Simulation summary

Formula & System & Theory & Remark & Result \\
\hline
polar orthorhombic (Pca21) HfO2 with Sc on 6.25% of the cation sites and compensating vacancies on 1.56% of the O sites & (001) film at +2% biaxial strain, one quasi-random Hf30Sc2O63 cell, single domain, axis 1 the long one and 3 along the polarization as counted from fluorite & r2SCAN & not checked against measurements & piezoelectric tensor element e33 -1.90 C/m2; piezoelectric tensor element e31 -3.22 C/m2; piezoelectric tensor element e32 -1.79 C/m2; piezoelectric tensor element e15 -0.63 C/m2; piezoelectric tensor element e24 0.36 C/m2 \\
polar orthorhombic (Pca21) HfO₂ with In on 12.5% of the cation sites and Nb on 12.5% of the cation sites & zero stress, single Hf₂₄In₄Nb₄O₆₄ SQS, single domain, axis 1 ∥ long axis, axis 3 ∥ P (fluorite reference) & HSE06 & not checked against measurements & piezoelectric tensor element e33 -1.71 C/m2; piezoelectric tensor element e31 -3.25 C/m2; piezoelectric tensor element e32 -1.83 C/m2; piezoelectric tensor element e15 -0.55 C/m2; piezoelectric tensor element e24 0.53 C/m2 \\
wurtzite ZnO with 50% Mg on the cation sublattice & (0001) thin film under +3% biaxial strain, one quasirandom Zn₂₄Mg₂₄O₄₈ supercell, monodomain state & PBEsol & not checked against measurements & piezoelectric tensor element e33 2.43 C/m2; piezoelectric tensor element e31 -0.58 C/m2; piezoelectric tensor element e15 -0.31 C/m2; e31,f piezoelectric coefficient of a substrate-clamped film -3.38 C/m2 \\
polar orthorhombic (Pca21) Hf0.5Zr0.5O2 with Er on 6.25% of the cation sites and compensating vacancies on 1.56% of the O sites & (001) film at +2% biaxial strain, one quasi-random Hf15Zr15Er2O63 cell, single domain, axis 1 the long one and 3 along the polarization as counted from fluorite & PBEsol & not checked against measurements & piezoelectric tensor element e33 -1.89 C/m2; piezoelectric tensor element e31 -2.52 C/m2; piezoelectric tensor element e32 -1.78 C/m2; piezoelectric tensor element e15 -0.50 C/m2; piezoelectric tensor element e24 0.51 C/m2 \\